Computed values

| Formula | Symmetry | System | Theory | Substitution energy [eV] |
|---|---|---|---|---|
| CsCaH3 | R-3m | Na substituting for Ca, under -1% of biaxial strain in the (111) plane (on the ordered crystal's own axes), 1 in 7 | MACE-MPA-0+D3(BJ) (machine-learned potential) | 2.51 |
| trigonal SnSi5C6 | No. 157 | Al_{Si} (site 2 of 2), site fraction 1/15 | MACE-MPA-0 (machine-learned potential) | 0.09 |